DFT results

SnPb7S2Se4Te2 (space group I4/mmm, no. 139) by DFT-LDA (remark: doubtful: it includes the strain energy of another functional's geometry) -> energy of mixing from Sn4SSe2Te and Pb4SSe2Te in the P4/mmm structure 7.334 meV/atom